r²SCAN run on monoclinic HfO2 (P21/c), Ba on Hf's site next to S on O's site, in its lowest form at each charge (remark: its two charges lie on unlike sites or axes; not checked against measurements) finished: ε(0/2−) − Ev = 1.97 eV, pressure coefficient of the energy separation from the VBM up to the (0/-2) level = 8 meV/GPa, pressure coefficient of the (0/-2) transition level relative to the conduction band, as depth below the CBM = -3 meV/GPa
HSE06 run on Al_Se in free-standing monolayer InSe (remark: such values missed their lab check) finished: ε(0/−) − Ev = 1.55 eV, Ec − ε(0/−) = 0.72 eV, ε(0/-1) vs. vacuum = -4.88 eV
r2SCAN with HSE06 band edges run on HZO (HfZrO4) (P-1), Pd_{Hf} defect, chemically ordered alloy (remark: less sure for a partly filled d or f shell; the host's gap may be too narrow) finished: ε(2−/3−) − Ev = 4.25 eV, Ec − ε(2−/3−) = 1.13 eV, ε(3−/4−) − Ev = 4.87 eV, Ec − ε(3−/4−) = 0.51 eV
DD-r2SCAN run on alpha-quartz germania (P3121), V_{O} defect, net spin moment: 1 μB for charge +1, 0 μB for charge 0, metastable defect configuration for charge 0 (remark: one charge is never the lowest (negative U)) finished: ε(+/0) − Ev = 5.05 eV, Ec − ε(+/0) = 2.78 eV
DD-r2SCAN run on beta-gallium(III) oxide (C2/m), Mg_{Ga}–V_{Ga}, first Ga site 4-coordinate by O, mean 1.84 Å, second Ga site 4-coordinate by O, mean 1.84 Å, spin-only moments 1 μB (charge +1) and 2 μB (charge 0), charge 0 in a higher-lying local minimum (remark: the same atoms are lower as another defect; one charge is never the lowest (negative U); the pair isn't bound at some charges) finished: ε(+/0) − Ev = 2.14 eV, Ec − ε(+/0) = 3.40 eV
HSE06 run on cubic Al4Sb3As (P-43m), K_{Al} defect, chemically ordered alloy (remark: not converged with the cell's size; spin-orbit coupling matters here, and is left out; a charge may not be stable) finished: ε(+/0) − Ev = 0.23 eV, Ec − ε(+/0) = 1.19 eV
r²SCAN run on zinc-blende gallium(III) arsenide (F-43m), Ru_{i} defect, spin magnetic moments of 0 and 1 μB in charge states +2 and +1, respectively (remark: this method missed its lab check) finished: ε(2+/+) − Ev = 0.11 eV, Ec − ε(2+/+) = 0.85 eV
HSE06 run on wurtzite gallium(III) nitride, P_{N}–F_{i}, net spin moment: 1 μB for charge +2, 0 μB for charge +1, metastable defect configuration for charge +1 (remark: it has rearranged away from the named sites; one charge is never the lowest (negative U)) finished: ε(2+/+) − Ev = 1.60 eV, Ec − ε(2+/+) = 1.61 eV